Computed values

When an N vacancy with added 2 H near the interface of Al2O3 on GaN(0001) (6.2 Å into the GaN from interface 2, the N face, (000-1), of GaN against Al2O3) is calculated with r2SCAN (remark: one site in one model; not checked against measurements), the binding energy (positive if bound) relative to 2 separate atoms of interstitial H 5.1 Å into the GaN (Fermi level at mid-gap of GaN) is 1.75 eV and the binding energy (positive if bound) relative to 2 separate atoms of interstitial H 5.1 Å into the GaN (Fermi level at the CBM of GaN) is 3.64 eV.